Simulation summary

the aqueous cleavage of the Ti-N bond of Ti(OOH)(OH)2-NHTi(OH)3 (a cluster model of titanium nitride in peroxide) by H3PO4, 3 further explicit waters, etchant at 1 mol/L, a path on which the metal first binds the new group | LC-ωPBE-D3(BJ)/SMD//B3LYP-D4 (remark: this method missed its lab check; the change with temperature is unreliable; the metal has fewer neighbors than in many solids, so may react far more easily than its film; the metal may hold too few waters; ωB97M-V's barriers on metals are below measured ones; forms with a further bridge, which can be much lower, were left out) | log10 of the Eyring rate per bond in s⁻¹ (80 °C, 1 mol/L of etchant): 7.1 | log10 of the Eyring rate per bond in s⁻¹ (160 °C, 1 mol/L of etchant): 8.3
4H-SiC (No. 186), phosphorus–magnesium defect pair (P_C–Mg_Si), 4H polytype, charge +2, spin 3/2, on the quasi-cubic site of C and the quasi-cubic site of Si, about C3v symmetry, nucleus: C with 4 Si at 1.85 to 1.89 Å, 2.97 Å from the atom with the most spin, mean of 6 alike | r2SCAN on HSE06 geometries (remark: in a test radical the isotropic part was over 25% off the all-electron value) | isotropic ¹³C hyperfine coupling a: 1.61 MHz | axial ¹³C hyperfine coupling b (A∥ = a + 2b): 0.91 MHz
amorphous gallium-zinc oxide (2:1 Ga:Zn), O atom (bonded to 3 Ga at 1.84 to 1.95 Å) (the lower in coupling of 2 such), defect-free, quenched sample 4 | HSE06 on r2SCAN geometries (remark: such values missed their lab check; a learned potential made the glass) | quadrupole coupling C_Q of ¹⁷O: 5.76 MHz
monoclinic ZrO2 (P21/c), C on O's site next to Ti on Zr's site, charge +2, on the O site with 3 Zr at 2.05 to 2.16 Å, atom: C with 2 O at 1.47 to 1.49 Å, 1 Ti at 1.98 Å and 2 Zr at 2.43 to 2.79 Å, part of the defect | r2SCAN meta-GGA | Bader charge of C (ground state): 0.17 e
hydroxylated m-HfO2(-111) with 2.3 terminal and 2.3 bridging OH groups per nm², band of the skeletal bend at C bonded to two C and N (mixed with the skeletal bend at CH bonded to two C; skeletal bend at Hf bonded to N and six O; the 3rd highest in wavenumber of 3 such; one mode per cell) at the reacting site after the step OH* + aniline → NHPh* + H2O, 1.3 nm² cell | rev-vdW-DF2 (remark: such values missed their lab check in r2SCAN+rVV10; the product may have lower forms) | harmonic wavenumber: 478 cm-1
diffusion of the Si vacancy along the coincidence interface of Si-terminated NiSi2(111) with N-terminated TiN(111), matched at 7:12 surface cells, rotated by 10.9°, TiN strained by -2.8% and -2.8% | RPBE (remark: the same calculation in r2SCAN missed its lab check; an idealized interface) | migration barrier (along [-101]): 1.19 eV | migration barrier (along [1-21]): 1.19 eV | migration barrier in the easiest direction minus the bulk's: -0.01 eV | migration barrier in the easiest direction minus the bulk's, plus the segregation energy: -0.23 eV
surface step WF6* + H* → WF5* + HF* on the Si-terminated (112) surface of tetragonal WSi2 with 7.2 pre-adsorbed H per nm², 1.24 nm² cell | RPBE//rev-vdW-DF2 (remark: the layer rearranges into a higher form than its reference, and a lower one may exist; only an estimate, as no saddle converged; the clean surface's value is doubtful; it binds differently on the clean surface) | energy of the transition state less that on the clean surface, both relative to the gas: 0.94 eV
Ti diffusion along the Σ5 (001) twist grain boundary in fcc Rh | DFT (PBEsol) (remark: the same calculation in r2SCAN missed its lab check) | activation energy including any defect formation (along [310]): 2.05 eV | activation energy including any defect formation (along [-130]): 2.06 eV
subsurface interstitial P under the Si-terminated C49-TiSi2(021) surface, axes a < c < b, 1.2 P atoms/nm², most stable site 2.37 to 4.73 Å deep | rev-vdW-DF2 (remark: the real surface would probably be partly covered by its own adatoms; metastable, as a structure with a displaced host atom lies over 1 eV lower) | vibrational frequency of P in the fixed host (lowest of three modes): 339 cm⁻¹ | vibrational frequency of P in the fixed host (middle of three modes): 341 cm⁻¹ | vibrational frequency of P in the fixed host (highest of three modes): 511 cm⁻¹
protonolysis reaction SiH(CH3)(NH2)2(g) + NH3(g) → SiH(NH2)3(g) + CH4(g) | PBE0-D3(BJ)//ωB97X-D3(BJ) | reaction enthalpy at 298 K: -65.9 kJ/mol
amorphous indium-gallium oxide (1:5 In:Ga), O atom (bonded to 1 In and 3 Ga at 1.87 to 2.65 Å), defect-free, quenched sample 3 | HSE06 on r2SCAN geometries (remark: such values missed their lab check; a learned potential made the glass) | quadrupole coupling C_Q of ¹⁷O: 3.01 MHz
amorphous Al2O3 surface at a coverage of 7.2 OH per nm², C atom (in a molecule with no bond to the surface; bonded to H, 2 C and Ru; one of 10 alike) of intact adsorbed RuCp2, coverage 0.90 per nm² | PBEsol ΔSCF on r2SCAN+rVV10 geometries (remark: not checked against measurements; one small patch, and a learned potential made the glass; the surface is metastable, as it has a lower form) | core-level C 1s binding-energy shift (relative to C bonded to H, 2 C and Ru in gaseous RuCp2): -0.74 eV
Ni(CH3N(CH3)CH2C(CH3)O)(dmap) adsorbed on Al/Ni-terminated NiAl(110) precovered with 4.9 Al(CH3) per nm², 1.64 nm² cell, dmap: 1-dimethylamino-2-propoxide | rev-vdW-DF2 (remark: close to its periodic image, so may depend on the cell's size) | longest Ni-O bond length within the adsorbate: 1.91 Å | longest C-O bond length within the adsorbate: 1.48 Å | Ni-N bond length within the adsorbate: 2.11 Å | longest C-N bond length within the adsorbate: 1.48 Å
α-cristobalite SiO2(101) slab bearing 4.9 single silanols (≡Si-OH) per square nanometer of surface, band of the O-H stretch of OH bonded to Hf and Si (one mode per cell) at the reacting site before the step O-HfCl2(OH)* + H2O → O-HfCl(OH)2* + HCl (earlier: HfCl4 binds at O-H and loses Cl as HCl, then H2O replaces the grafted group's Cl with OH, releasing HCl), 1.6 nm² cell | r2SCAN+rVV10 (remark: such values missed their lab check in r2SCAN+rVV10) | harmonic wavenumber: 3700 cm-1 | anharmonic wavenumber (Morse estimate): 3511 cm-1 | harmonic wavenumber with D in place of H: 2693 cm-1
carbon dangling bond back-bonded to three silicon atoms near the interface of SiO2 on the polar basal faces of 4H-SiC (model #2), 0.8 Å into the 4H-SiC from interface 2, the C face, (000-1), of 4H-SiC against SiO2, total charge 0, reaction: C• + H2 → C-H + H | LC-ωPBE (remark: one path at one site in one model; the start is hardly a minimum; the same calculation in HSE06 missed its lab check) | forward barrier: 0.04 eV | reaction energy (final less initial state): -0.27 eV
ordered AlSb0.75As0.25 (No. 215), interstitial hydrogen atom (H_i), an ordered alloy | DD-RSH-CAM | distance from the H atom to its nearest neighbour, As (charge +1): 1.57 Å | distance from the H atom to its nearest neighbour, Al (charge -1): 1.83 Å
CH4 adsorbed on Si-terminated tetragonal MoSi2(112) precovered with 6.5 CH3 per nm², 1.24 nm² cell | rev-vdW-DF2 (remark: this method missed its lab check on clean surfaces; the surface itself rearranges; the layer has a lower arrangement that the search missed; may include a further rebuilding of the surface) | adsorption energy (negative if bound): -0.13 eV | change in adsorption energy from the clean surface (positive if weaker): 0.01 eV
F_O in low-density a-InGaZnO4 (5.24 g/cm³), at an O site originally bonded to Ga at 1.86 Å, Ga at 1.90 Å, Zn at 2.03 Å, Zn at 2.27 Å, Fermi level at the conduction band minimum, against ½F2 and ½O2 | HSE06 (relaxed in HSE06) (remark: a learned potential made the glass; not checked against measurements; one site in one model; includes a lasting rearrangement of the glass) | formation energy (charge +1): -0.21 eV
bare copper (111) substrate, band of the C-C stretch of CH bonded to two C (mixed with the C-C stretch of CH bonded to two C and Cu; the 2nd highest in wavenumber of 3 such; one mode per cell) at the reacting site after the step aniline → NHPh* + H* (aniline dissociates at a bond to H), 0.9 nm² cell | rev-vdW-DF2 (remark: not checked against measurements; the product may have lower forms) | infrared intensity (per cell, field normal to the surface): 0.1 km/mol
amorphous In-Ga-Zn-O (In:Ga:Zn = 3:1:1), O atom (bonded to 2 In and 2 Zn; 2.41 Å from the defect) at interstitial H (charge -1; as a hydroxyl; nearest metals Zn at 2.4 Å, Zn at 2.7 Å, In at 2.7 Å, In at 2.9 Å and In at 2.9 Å) | HSE06 on r2SCAN geometries (remark: such values missed their lab check; a learned potential made the glass; metals trap two of the electrons, and in HSE06 such forms are almost never as stable as charge +1; includes a lasting rearrangement of the glass) | quadrupole coupling C_Q of ¹⁷O: 2.71 MHz
Si3Ge (P-4m2) with Pb on 12.5% of the Ge sites (1.5×10²¹ cm⁻³), ordered alloy, periodic array of neutral dopants, at the undoped r2SCAN lattice, no spin-orbit coupling | LAK on r2SCAN geometries (remark: not checked against measurements) | shift of the valence band edge on doping (aligned at the host's cores): 0.119 eV | spectral weight kept by the valence band edge: 93 % | share of the valence band edge on Pb: 8.3 % | shift of the conduction band edge on doping (aligned at the host's cores): -0.116 eV | spectral weight kept by the conduction band edge: 91 % | share of the conduction band edge on Pb: 9.7 %
amorphous In-Zn oxide (In:Zn = 2:1), O atom (bonded to 3 In and 1 Zn; 3.09 Å from the defect) at an O vacancy (charge +2; the missing O was bonded to 3 In; nearest metals In at 1.9 Å, In at 2.2 Å, In at 2.5 Å, In at 3.0 Å and In at 3.2 Å) | r2SCAN meta-GGA (remark: not checked against measurements; a learned potential made the glass; without the cell's charged background, about 0.2 eV higher per unit of positive charge; with the core hole its sign may differ) | initial-state O 1s binding-energy shift (relative to its element's mean in the defect-free film): 0.46 eV | initial-state O 1s binding-energy shift (relative to the same atom without the defect): 0.18 eV
oxygen vacancy (V_O) in the vicinity of the Al2SiO5/GaN(0001) interface, 0.8 Å into the amorphous Al2SiO5 from interface 1, the Ga face, (0001), of GaN against Al2SiO5 | r2SCAN meta-GGA (remark: one site in one model; the same calculation in HSE06 missed its lab check) | transition level above valence band of GaN (+1/0): 2.19 eV
the gas-phase dissociative electron attachment e⁻ + TaCl5(NH3) → TaCl4(NH3)⁻ + Cl | CCSD(T)//ωB97X-D3(BJ) (remark: not checked against measurements) | thermochemical threshold energy at 0 K: 2.18 eV